Within vdW-DF-cx, CsLiZrF6 [P312] ((0001) in-plane biaxial strain of +3%, no out-of-plane cell relaxation) is found to have a calculated Eg (direct) of 6.953 eV.

Within r2SCAN+rVV10, WCl6 [R-3] (at 4.5 GPa) (remark: doubtful) is found to have a conduction-band effective mass of 0.98 m_e.

C3H5AuClN [P21/m] (under 2 GPa) was studied in HSE06+D3(BJ), where its lowest zone-center optical phonon frequency (negative if imaginary) equals 37.14 cm^-1.

C6H6S6 [P21/c] was studied in vdW-DF-cx, where its calculated energy band gap equals 2.4 eV.